First-principles data

formula	space group	functional	energy difference ΔE with respect to the Cmm2 phase [meV atom⁻¹]
orthorhombic MoW	Cmmm, no. 65	CHGNet 0.3.0 (machine-learned potential)	-0.090
orthorhombic MoNb	Cmmm, no. 65	PET-OMat-S (machine-learned potential)	-9.62